Simulation summary

Fe4Sm3LaO12 in No. 6 by r2SCAN+U → bulk modulus 186 GPa
Ti3HfCN3 in No. 221 by r2SCAN → modulus of rigidity 200 GPa, modulus of elasticity 485 GPa
In2BiSe4I in No. 62, point defect Mg_i by the study of a defect in DD-RSH-CAM (in r2SCAN+rVV10's lattice) → depth of the defect donor level below the conduction band edge (DD-RSH-CAM functional) 0.33 eV, DD-RSH-CAM energy separation between the deepest defect level and the nearer of the VBM and CBM 0.33 eV
Zr3MgN4 in No. 139, dilute-limit Co incorporation by r2SCAN → enthalpy of solution of Co 0.88 eV, Co solution enthalpy at saturation 0.88 eV, Co solute misfit volume ΔV -1.0 Å^3
V6Ni5Li7O24 in No. 2 by r2SCAN+U (remark: the magnetic order is undecided) → maximum local moment m_max 1.64 μ_B, saturation magnetic polarisation J_s 0.26 T, absolute value of the spin polarization at E_F 100 %, magnetic energy difference ΔE = E_other − E_FM (lowest-energy other order) 0.0 meV per magnetic atom
Bi2PbBa2 in No. 71 by HSE06 with spin-orbit coupling → calculated bandgap 0.00 eV
Bi2Ge3Te6 in R3m by HSE06 with spin-orbit coupling → SOC-induced band gap narrowing (HSE06) 0.00 eV
ZrCo3B2 in P6/mmm, (20-21) surface by r2SCAN → surface energy γ 2.79 J m-2
Co2ScGeC(1 1 2) slab in No. 63, without spin polarization by r2SCAN → surface energy γ 1.75 J m-2
In2CuLiSe4(1 0 1) slab in No. 82 by r2SCAN+rVV10 (remark: about 0.3 eV less on a face of like energy) → electron affinity at the semilocal level 4.48 eV, semilocal IP 5.44 eV
Co2YCa7O12 in No. 146 by r2SCAN+U → formation energy -2.81 eV per atom
ZrIn7Cu16O32 in No. 5 by r2SCAN+U → calculated bandgap 0.00 eV
Ti2Ag in I4/mmm by r2SCAN → bulk modulus 121 GPa
SrZn2P2 in P-3m1 by HSE06+D3 → net magnetic moment μ 0.00 μB per atom
Bi7Ge8TaTe20 in No. 8 by r2SCAN+rVV10 → modulus of rigidity 19 GPa, modulus of elasticity 47 GPa
HgPb2O2I2 in No. 12 by HSE06 → calculated bandgap 2.64 eV
Zn2Pd3Ba(20-21) slab in No. 191 by r2SCAN → work function 3.24 eV
Nb16SnCa7O32 in No. 8 by r2SCANh → calculated bandgap 1.71 eV
Ti3NbO8 in P2/m by r2SCAN → modulus of rigidity 107 GPa, modulus of elasticity 276 GPa
W2Ta3 in No. 139 by r2SCAN → mass density 17.73 g/cc, E_hull (compound itself excluded from the hull) 5 meV per atom, energy of cohesion 8.05 eV per atom, N(E_F) 0.86 per eV per atom
lanthanum yttrium oxide (LaYO3) in No. 73 by HSE06 → minimum vertical separation between the two lowest conduction bands near the CBM (HSE06, up to 5 eV) 0.36 eV
InRu6Co in No. 123 by r2SCAN → modulus of rigidity 110 GPa, modulus of elasticity 286 GPa
LaGdO2 in R-3m, (10-14) surface by the study of adsorption in HSE06+D4 (starting from r2SCAN's structures) → OH adsorption energy (HSE06+D4) -1.99 eV
HgCu2GeSeS3 in No. 8 by the study of doping limits (r2SCAN, against HSE06's band edges) → n-type doping limit below the CBM 0.14 eV, p-type doping limit relative to the valence band maximum 0.18 eV, lower of the two doping limits, each measured into the gap from its band edge 0.14 eV